Simulation summary

fluorinated HfO2(-111) (monoclinic, rearranged, with F) following O → 2 F substitution at 2.3 sites/nm², reaction O(surface) + F2(g) → 2 F(surface) + 1/2 O2(g), cell area 1.31 nm² | r2SCAN+rVV10 (remark: not checked against measurements; a rebuilt layer, which a real surface needn't reach) | avg. reaction energy, zero to current coverage: -4.57 eV
bare anatase TiO2(101) after fluorine-for-oxygen substitution (3.4 O nm⁻² replaced, F:O exchange ratio 2:1), reaction O(surface) + 2 HF(g) → 2 F(surface) + H2O(g), cell area 1.16 nm² | RPBE//r2SCAN+rVV10 (remark: not checked against measurements) | avg. reaction energy, zero to current coverage: -1.05 eV | coverage-averaged reaction energy, 2.6 nm⁻² → this coverage: -1.04 eV
GaN(0001) surface precovered with 3/4 ML OH and 1/4 ML H2O atop Ga, with 7.6 HF per nm² then adsorbed, reaction HF(g) → HF(surface, split or whole), cell area 1.05 nm² | RPBE//r2SCAN+rVV10 (remark: not checked against measurements; a rebuilt layer, which a real surface needn't reach; the polar slab has an unscreened field; the starting surface has a lower form) | avg. reaction energy, zero to current coverage: -0.61 eV | coverage-averaged reaction energy, 5.7 nm⁻² → this coverage: -0.70 eV
hydroxylated α-Al2O3(0001), with 15.3 bridging OH per nm², after replacing 5.1 OH per nm² by Cl, reaction OH(surface) + HCl(g) → Cl(surface) + H2O(g), 1.37 nm² cell | r2SCAN+rVV10 (remark: not checked against measurements; a rebuilt layer, which a real surface needn't reach) | avg. reaction energy, zero to current coverage: 0.37 eV | coverage-averaged reaction energy, 0.7 nm⁻² → this coverage: 0.37 eV
bare Cu(100) following oxygen adsorption, 3.9 × 10¹⁴ cm⁻² O added, reaction O(g) → O(surface), cell area 1.01 nm² | RPBE//r2SCAN+rVV10 (remark: r2SCAN+rVV10 missed its lab check) | avg. reaction energy, zero to current coverage: -4.48 eV
bare Al(110) following bromine adsorption, 17.8 × 10¹⁴ cm⁻² Br added, reaction HBr(g) → Br(surface) + 1/2 H2(g), cell area 0.90 nm² | r2SCAN+rVV10 (remark: this method missed its lab check; a rebuilt layer, which a real surface needn't reach) | avg. reaction energy, zero to current coverage: -1.29 eV
β-Si3N4(0001) with 6.0 NH2 and 6.0 NH per nm², after replacing 0.7 NH2 per nm² by Cl, reaction NH2(surface) + 1/2 Cl2(g) → Cl(surface) + 1/2 N2(g) + H2(g), 1.50 nm² cell | rev-vdW-DF2//r2SCAN+rVV10 (remark: not checked against measurements) | avg. reaction energy, zero to current coverage: -0.45 eV
Si(100)(2×1)-H (one H atop each dimer atom) with 5.1 I per nm² substituted for H, reaction H(surface) + HI(g) → I(surface) + H2(g), cell area 1.18 nm² | rev-vdW-DF2//r2SCAN+rVV10 (remark: r2SCAN+rVV10 missed its lab check on metals) | avg. reaction energy, zero to current coverage: -0.89 eV | coverage-averaged reaction energy, 3.4 nm⁻² → this coverage: -0.74 eV
clean RuAl(110) surface after uptake of 16.0 O atoms/nm², reaction 1/2 O2(g) → O(surface), cell area 1.00 nm² | r2SCAN+rVV10 (remark: this method missed its lab check; a rebuilt layer, which a real surface needn't reach; r2SCAN+rVV10's magnetism here may be an artefact) | avg. reaction energy, zero to current coverage: -3.99 eV | coverage-averaged reaction energy, 12.0 nm⁻² → this coverage: -4.91 eV
α-quartz SiO2(0001) with initially 9.7 Q2 silanols (OH groups) per nm², after 2.8 HF per nm² have adsorbed, reaction HF(g) → HF(surface, split or whole), cell area 1.44 nm² | rev-vdW-DF2//r2SCAN+rVV10 (remark: not checked against measurements) | avg. reaction energy, zero to current coverage: -0.69 eV | coverage-averaged reaction energy, 1.4 nm⁻² → this coverage: -0.74 eV
clean AlN(10-10) surface after uptake of 8.6 H atoms/nm², reaction 1/2 H2(g) → H(surface), cell area 0.93 nm² | rev-vdW-DF2//r2SCAN+rVV10 (remark: not checked against measurements) | avg. reaction energy, zero to current coverage: -0.82 eV | coverage-averaged reaction energy, 6.5 nm⁻² → this coverage: -0.87 eV
originally adsorbate-free (111) facet of bixbyite In2O3 after an uptake of 0.6 HF per nm², reaction HF(g) → HF(surface, split or whole), cell area 1.78 nm² | HSE06//r2SCAN+rVV10 (remark: not checked against measurements) | avg. reaction energy, zero to current coverage: -1.85 eV
fluorinated wurtzite-phase ZnO(0001) precovered with 5.6 F atoms/nm² in bridging positions, where 0.9 O atoms/nm² have each been exchanged for 2 more F atoms, reaction O(surface) + 2 HF(g) → 2 F(surface) + H2O(g), cell area 1.08 nm² | RPBE//r2SCAN+rVV10 (remark: not checked against measurements; a rebuilt layer, which a real surface needn't reach; the polar slab has an unscreened field) | avg. reaction energy, zero to current coverage: -1.37 eV
initially bare Si0.5Ge0.5(100), with buckled dimers (p(2×2)), after adsorbing 8.2 F per nm², reaction HF(g) → F(surface) + 1/2 H2(g), cell area 1.23 nm² | RPBE//r2SCAN+rVV10 (remark: r2SCAN+rVV10 missed its lab check on metals; a rebuilt layer, which a real surface needn't reach; one random arrangement of the alloy) | avg. reaction energy, zero to current coverage: -1.34 eV
bare Pt(111) following iodine adsorption, 1.2 × 10¹⁴ cm⁻² I added, reaction HI(g) → I(surface) + 1/2 H2(g), cell area 0.80 nm² | rev-vdW-DF2//r2SCAN+rVV10 (remark: r2SCAN+rVV10 missed its lab check; r2SCAN+rVV10's magnetism here may be an artefact) | avg. reaction energy, zero to current coverage: -1.83 eV
initially bare TiN(111), ending in Ti, after replacing 1.1 N per nm² by 3 Cl each, reaction N(surface) + 3 HCl(g) → 3 Cl(surface) + NH3(g), cell area 0.93 nm² | RPBE//r2SCAN+rVV10 (remark: not checked against measurements; its electronic state is in doubt) | avg. reaction energy, zero to current coverage: -5.19 eV
initially bare Ag(100), after adsorbing 6.0 Cl per nm², reaction 1/2 Cl2(g) → Cl(surface), 1.33 nm² cell | r2SCAN+rVV10 (remark: this method missed its lab check) | avg. reaction energy, zero to current coverage: -2.12 eV | coverage-averaged reaction energy, 3.0 nm⁻² → this coverage: -2.07 eV
bare Ni(100) following hydrogen adsorption, 12.5 × 10¹⁴ cm⁻² H added, reaction 1/2 H2(g) → H(surface), cell area 0.96 nm² | RPBE//r2SCAN+rVV10 (remark: r2SCAN+rVV10 missed its lab check; its electronic state is in doubt) | avg. reaction energy, zero to current coverage: -0.37 eV | coverage-averaged reaction energy, 8.3 nm⁻² → this coverage: -0.37 eV
initially bare Mo(100), after adsorbing 5.1 S per nm², reaction H2S(g) → S(surface) + H2(g), 0.79 nm² cell | rev-vdW-DF2//r2SCAN+rVV10 (remark: r2SCAN+rVV10 missed its lab check; r2SCAN+rVV10's magnetism here may be an artefact) | avg. reaction energy, zero to current coverage: -3.53 eV
initially bare NiAl(110), after adsorbing 4.3 N per nm², reaction N(g) → N(surface), 0.92 nm² cell | rev-vdW-DF2//r2SCAN+rVV10 (remark: r2SCAN+rVV10 missed its lab check; a rebuilt layer, which a real surface needn't reach) | avg. reaction energy, zero to current coverage: -5.42 eV
monolayer MoS2 with 8.6 × 10¹⁴ cm⁻² of adsorbed chlorine, reaction 1/2 Cl2(g) → Cl(surface), cell area 1.40 nm² | r2SCAN+rVV10 (remark: not checked against measurements; a rebuilt layer, which a real surface needn't reach) | avg. reaction energy, zero to current coverage: 0.02 eV | coverage-averaged reaction energy, 2.9 nm⁻² → this coverage: -0.18 eV
bare Ir(100) following hydrogen adsorption, 10.2 × 10¹⁴ cm⁻² H added, reaction H(g) → H(surface), cell area 1.18 nm² | rev-vdW-DF2//r2SCAN+rVV10 (remark: r2SCAN+rVV10 missed its lab check) | avg. reaction energy, zero to current coverage: -3.09 eV